Computed values

1. MoO3_ads on molybdenum (321): r²SCAN+rVV10//rev-vdW-DF2 (remark: the same calculation in rev-vdW-DF2 missed its lab check on binding energies) harmonic free energy of adsorption at 10 Pa (200 °C) -6.57 eV, harmonic free energy of adsorption at 10 Pa (300 °C) -6.29 eV, harmonic free energy of adsorption at 10 Pa (400 °C) -6.01 eV
2. Ru(C6H6)(chd) adsorbed on Ru(10-11), chd: 1,3-cyclohexadiene: rev-vdW-DF2 (remark: this method missed its lab check on binding energies) harmonic free energy of adsorption at 10 Pa (200 °C) -0.58 eV, harmonic free energy of adsorption at 10 Pa (300 °C) -0.30 eV, harmonic free energy of adsorption at 10 Pa (400 °C) -0.01 eV
3. SiClI3 on Si-terminated tetragonal MoSi2(112): RPBE//rev-vdW-DF2 (remark: the same calculation in rev-vdW-DF2 missed its lab check on binding energies; an adsorbate has partly split) harmonic free energy of adsorption at 10 Pa (200 °C) 0.58 eV, harmonic free energy of adsorption at 10 Pa (300 °C) 0.83 eV, harmonic free energy of adsorption at 10 Pa (400 °C) 1.08 eV
4. SiO_ads on rhodium (111): r²SCAN+rVV10//rev-vdW-DF2 (remark: the same calculation in rev-vdW-DF2 missed its lab check on binding energies; the slab's lower magnetic state isn't used) harmonic free energy of adsorption at 10 Pa (200 °C) -2.22 eV, harmonic free energy of adsorption at 10 Pa (300 °C) -1.98 eV, harmonic free energy of adsorption at 10 Pa (400 °C) -1.75 eV